Q: What does r2SCAN with HSE06 band edges give for WSi2 on 3C-SiC(110) (remark: this method failed its lab check)?
A: The Ec − EF at the interface is 0.85 eV and the EF − Ev at the interface is 1.37 eV.

Task: estimate the r2SCAN result for amorphous Ta0.7Dy0.3O2.2 on 4H-SiC (remark: a learned potential made the glass).
Answer: gate insulator density ρ_ins 7.569 g/cm3 and optical permittivity of the dielectric 3.938

Q: What does r2SCAN+rVV10 give for the hexagonal La(0001)/hexagonal Sc2O2S(0001) interface?
A: The shortest interatomic distance across the interface is 2.44 angstrom and the interface dipole (ID) is 0.38 eV.

Task: estimate the a dielectric-dependent hybrid + spin-orbit coupling result for the KNbO3/K0.5Ag0.5NbO3 heterojunction, pseudomorphic on AgTaO3(001) (remark: this method failed a lab check: barrier for electrons).
Answer: conduction band offset (K0.5Ag0.5NbO3 relative to KNbO3) 0.120 eV

Task: estimate the r2SCAN+rVV10 result for the La2SiO5(−101)–Li(110) interface.
Answer: interfacial distance 1.54 angstrom

Q: What does r2SCAN+rVV10 with HSE06 band edges give for monoclinic NbSe3(10-1)/cubic Si(111) (remark: this method failed a lab check: a barrier's change between two metals on one substrate)?
A: The Ec − EF at the interface is 0.48 eV and the EF − Ev at the interface is 0.64 eV.

Task: estimate the r2SCAN+rVV10 with HSE06 band edges result for Fm-3m Pd(111) on P42/mnm MgF2(101) (remark: this method failed a lab check: a barrier's change between two metals on one substrate).
Answer: Ec − EF at the interface 4.11 eV and EF − Ev at the interface 5.52 eV

Q: What does r2SCAN+rVV10 give for the monoclinic MnPS3(001)/cubic ZrO2(111) interface?
A: The interface separation energy is 0.46 J m⁻², the shortest interatomic distance across the interface is 2.88 angstrom and the interface dipole (ID) is -0.57 eV.